First-principles data

silicon-I, substitutional zinc paired with the carbon interstitial, charge -1, spin 1/2, about C2v symmetry, nucleus: Si with 4 Si at 2.37 to 2.46 Å, 3.84 Å from the atom with the most spin, mean of 2 alike
functional: DD-PBE0 on HSE06 geometries
remark: a lower, rearranged state exists; the isotropic part lacks core polarization
A_iso(²⁹Si): 5.38 MHz
axial component b of the ²⁹Si hyperfine tensor (A∥ = a + 2b): 0.04 MHz

3C-silicon carbide, native carbon interstitial, 3C polytype, charge +1, spin 1/2, about D2 symmetry, nucleus: Si with 4 C at 1.86 to 1.89 Å, 4.4 Å from the atom with the most spin, mean of 4 alike
functional: r2SCAN on HSE06 geometries
remark: the isotropic part lacks core polarization
A_iso(²⁹Si): -16.4 MHz
axial component b of the ²⁹Si hyperfine tensor (A∥ = a + 2b): -1.71 MHz

beta-Si3N4 (space group P63/m), Ge on Si's site next to interstitial H, charge 0, spin 1/2, about Cs symmetry, nucleus: Si with 4 N at 1.71 to 1.74 Å, 2.91 Å from the atom with the most spin, mean of 2 alike
functional: DD-PBE0 on HSE06 geometries
remark: this charge is never the stable one; the isotropic part lacks core polarization
A_iso(²⁹Si): 4.80 MHz
axial component b of the ²⁹Si hyperfine tensor (A∥ = a + 2b): -0.47 MHz

low quartz (silica), iridium on the silicon site, charge +2, spin 1/2, about C2 symmetry, nucleus: Si with 4 O at 1.58 to 1.74 Å, 3.23 Å from the atom with the most spin, mean of 2 alike
functional: PBEsol on HSE06 geometries
remark: the isotropic part lacks core polarization
A_iso(²⁹Si): 0.44 MHz
axial component b of the ²⁹Si hyperfine tensor (A∥ = a + 2b): -0.44 MHz

zircon (ZrSiO4), oxygen monovacancy, charge -1, spin 1/2, about Cs symmetry, nucleus: Si with 3 O at 1.68 to 1.69 Å, 3.25 Å from the atom with the most spin
functional: r2SCAN on HSE06 geometries
remark: the isotropic part lacks core polarization
A_iso(²⁹Si): 47.3 MHz
axial component b of the ²⁹Si hyperfine tensor (A∥ = a + 2b): -3.25 MHz